a-Ga-Zn-O (cation ratio Ga:Zn = 5:1), O atom (bonded to 3 Ga and 1 Zn at 1.94 to 2.07 Å), defect-free, melt-quenched sample 6
functional: r²SCAN with semicore states
remark: such values missed their lab check; a learned potential made the glass
C_Q(¹⁷O): -3.22 MHz

amorphous In-Ga-Zn oxide (In:Ga:Zn = 1:4:1), O atom (bonded to 2 Ga and 1 Zn; 3.39 Å from the defect) at an O vacancy (charge 0; the missing O was bonded to 1 In, 2 Ga and 1 Zn; nearest metals Ga at 1.5 Å, Zn at 1.7 Å, Ga at 2.3 Å, In at 2.3 Å and Ga at 3.5 Å)
functional: LAK on r²SCAN geometries
remark: such values missed their lab check; a learned potential made the glass
C_Q(¹⁷O): 3.73 MHz